Ti2Pd4Zn3 (C2/m)
functional: r²SCAN
density of states at the Fermi level: 0.44 per eV per atom

AgScSbS4 (Imma)
functional: r²SCAN
real part ε_1 of the complex permittivity for 633 nm light: 8.8
imaginary relative permittivity (2nk) at 633 nm: 1.6